Computed values

At the r²SCAN+U shifted to the HSE06 gap level, FeRbF4 (Pmmn) shows an optical absorption edge at 1 μm⁻¹ (direct transitions only) of 4.87 eV, a computed excess of the optical onset over the energy gap of 0.00 eV, an optical absorption edge at 10 μm⁻¹ (direct transitions only) of 5.76 eV, a direct absorption coefficient at 589 nm of 0.00 per μm and an ideal solar cell efficiency for a 0.5 μm thick absorber with direct absorption only of 0.0 %.
At the DFT (r2SCAN) level, SnIn2Zr9 (P4/mmm) shows a L* value of 79, a CIE 1976 a* coordinate of 0.00, a yellowness (b*) of 2 and a CIELAB chroma C* of 2.